Computed values

| formula | system | method | remark | distance of closest approach (at 1000 eV) [Å] | distance of closest approach (at 3000 eV) [Å] |
|---|---|---|---|---|---|
| single gas-phase pair of neutral Se and Te atoms | lowest electronic state found, head-on collision, vs. center-of-mass energy | scalar-relativistic Hartree-Fock | not checked against measurements | 0.675 | 0.4747 |